Simulation summary

Formula & Case & Theory & net unpaired spin on all magnesium atoms combined [electrons] & net unpaired spin on all oxygen atoms combined [electrons] & net unpaired spin on all titanium atoms combined [electrons] \\
\hline
magnesium oxide MgO & Ti-vacancy pair (Ti$_{Mg}$–Va$_{O}$), charge -1, spin 3/2, about C4v symmetry & DD-PBE0 on HSE06 geometries & 0.43 & 0.37 & 2.20 \\